Computed values

| crystal | symmetry | case | functional | remark | result |
|---|---|---|---|---|---|
| schafarzikite-type zinc antimonite | - | substitutional N impurity at the O site (N_{O}), 8g (0.18, 0.68, 0.25) | HSE06 | - | trap level Et − Ev (3+/2+) 0.27 eV; trap depth Ec − Et (3+/2+) 3.36 eV; trap level Et − Ev (0/−) 1.14 eV; trap depth Ec − Et (0/−) 2.49 eV |
| zuktamrurite (iron diphosphide) | - | vacancy on the Fe sublattice (V_{Fe}) | r2SCAN with HSE06 band edges | further charges may be stable | trap level Et − Ev (2+/+) 0.50 eV; trap depth Ec − Et (2+/+) 1.07 eV; trap level Et − Ev (+/0) 0.67 eV; trap depth Ec − Et (+/0) 0.90 eV |
| corundum (aluminium oxide) | - | Cl–C complex (Cl_{O}–C_{Al}) | HSE06 | C_Al–Cl_O(-2) can rearrange into a lower defect; C_Al–Cl_O(-2) has rearranged away from the named sites; C_Al–Cl_O(-3) has rearranged away from the named sites; C_Al–Cl_O can rearrange into a lower defect | trap level Et − Ev (2−/3−) 6.38 eV; trap depth Ec − Et (2−/3−) 1.72 eV |
| Cd3ZnTe4 | I-42m | N on Te's site | r2SCAN+rVV10 with HSE06 band edges | - | trap level Et − Ev (0/−) 0.06 eV; trap depth Ec − Et (0/−) 1.65 eV |